DFT results

isolated Rh adatom on Rh(111) with 0.25 ML of Pt substituted into the surface layer by RPBE (remark: not checked against measurements; functionals disagree on its spin; the added element's arrangement is assumed) → hopping diffusion barrier E_hop along the lowest-barrier direction 0.182 eV
Mo adatom on Mo(211) by RPBE (remark: the same calculation in r2SCAN+rVV10 missed its lab check on barriers) → hopping diffusion barrier E_hop along the lowest-barrier direction 0.606 eV, activation energy for surface diffusion by hopping, second-lowest-barrier direction 2.087 eV, adatom–surface atom exchange barrier, Eex 1.103 eV
a single Mo adatom on Ti(0001) by DFT (PBEsol) (remark: the same calculation in r2SCAN+rVV10 missed its lab check on barriers; the search for paths was incomplete; a saddle lies slightly off the traced path; a lower route may have been missed; the program warned about an electronic state; functionals disagree on its spin) → hopping diffusion barrier E_hop along the lowest-barrier direction 0.229 eV
adsorbed Rh monomer on the half-monolayer (2×1) phase of O on W(110) (O in threefold hollow sites) by rev-vdW-DF2 (remark: the same calculation in r2SCAN+rVV10 missed its lab check on barriers; the adatom is metastable, as it's lower once it enters or rearranges the surface) → hopping diffusion barrier E_hop along the lowest-barrier direction 0.941 eV, activation energy for surface diffusion by hopping, second-lowest-barrier direction 1.589 eV
isolated Cu adatom on a pseudomorphic W monolayer on Ta(110) by DFT (PBEsol) (remark: not checked against measurements; the added element's arrangement is assumed) → hopping diffusion barrier E_hop along the lowest-barrier direction 0.364 eV
single Rh adatom on clean ZrN(100) by r²SCAN+rVV10 (remark: this method missed its lab check on barriers; the program warned about an electronic state) → hopping diffusion barrier E_hop along the lowest-barrier direction 0.845 eV
a single Pt adatom on Ag(111) by DFT (PBEsol) (remark: the same calculation in r2SCAN+rVV10 missed its lab check on barriers) → hopping diffusion barrier E_hop along the lowest-barrier direction 0.059 eV
single Cu adatom on clean InP(110) by DFT (PBEsol) (remark: the same calculation in r2SCAN+rVV10 missed its lab check on barriers) → hopping diffusion barrier E_hop along the lowest-barrier direction 0.358 eV, activation energy for surface diffusion by hopping, second-lowest-barrier direction 0.955 eV
aluminum adatom on cobalt (0001) by RPBE (remark: the same calculation in r2SCAN+rVV10 missed its lab check on barriers) → hopping diffusion barrier E_hop along the lowest-barrier direction 0.038 eV
single Ag adatom on clean TiN(100) by rev-vdW-DF2 (remark: the same calculation in r2SCAN+rVV10 missed its lab check on barriers; the program warned about an electronic state) → hopping diffusion barrier E_hop along the lowest-barrier direction 0.029 eV
individual Mo adatom on Cu(100) in the presence of 0.25 ML of coadsorbed Cl by RPBE (remark: not checked against measurements; the added element's arrangement is assumed) → hopping diffusion barrier E_hop along the lowest-barrier direction 1.865 eV
Al adatom on Al(111) by RPBE (remark: the same calculation in r2SCAN+rVV10 missed its lab check on barriers) → hopping diffusion barrier E_hop along the lowest-barrier direction 0.038 eV
a single Cu adatom on Si(111), with one H on each top Si atom by HSE06//r²SCAN+rVV10 (remark: the same calculation in r2SCAN+rVV10 missed its lab check on barriers; the adatom is metastable, as it's lower once it enters or rearranges the surface; the program warned about an electronic state) → hopping diffusion barrier E_hop along the lowest-barrier direction 0.050 eV
isolated Au atom on Ru(0001) precovered with 1 ML of fcc-site H by r²SCAN+rVV10 (remark: this method missed its lab check on barriers) → hopping diffusion barrier E_hop along the lowest-barrier direction 0.291 eV
a single Ge adatom on graphene by rev-vdW-DF2 (remark: the same calculation in r2SCAN+rVV10 missed its lab check on barriers) → hopping diffusion barrier E_hop along the lowest-barrier direction 0.008 eV
one Cu adatom on bare c-TaN(100) (distorted) by rev-vdW-DF2 (remark: the same calculation in r2SCAN+rVV10 missed its lab check on barriers; the saddle is unconfirmed; a soft, vacancy-free slab, unlike the real crystal) → hopping diffusion barrier E_hop along the lowest-barrier direction 0.086 eV